DFT results

When subsurface O_i beneath Al/Rh-terminated RhAl(110) (1.3 O atoms/nm², most stable site up to 2.15 Å deep) is calculated with RPBE on rescaled rev-vdW-DF2 geometries (remark: the same calculation in rev-vdW-DF2 missed its lab check on pure metals), the O absorption energy relative to H2O(g) − H2(g) (negative if exothermic) is 3.06 eV and the energy relative to adsorbed O is 3.33 eV. When Rh(110) with subsurface interstitial F (1.6 F atoms/nm², most stable site 2.15 to 4.3 Å deep) is calculated with RPBE on rescaled rev-vdW-DF2 geometries (remark: the same calculation in rev-vdW-DF2 missed its lab check on pure metals), the energy of absorption per F atom from HF gas, releasing ½ H2 gas (negative for exothermic uptake) is 5.47 eV and the energy relative to adsorbed F is 5.47 eV. When subsurface H_i beneath Si/Ti-terminated TiSi(210) (axes b < c < a, 1.0 H atoms/nm², most stable site 2.15 to 4.3 Å deep) is calculated with rev-vdW-DF2 (remark: this method missed its lab check on pure metals), the dissolution energy of hydrogen (reference: 0.5 H2 gas, negative means exothermic) is 0.08 eV and the energy relative to adsorbed H is 0.33 eV. When W(110) with subsurface interstitial H (1.8 H atoms/nm², most stable site 2.15 to 4.3 Å deep) is calculated with RPBE on rescaled rev-vdW-DF2 geometries, the dissolution energy of hydrogen (reference: 0.5 H2 gas, negative means exothermic) is 1.06 eV.